[DFT (PBE)] HfZrO4 (space group P2_1/c) (remark: doubtful: it includes the strain energy of another functional's geometry): ΔE (vs. Pmmn phase) = -19.33 meV/atom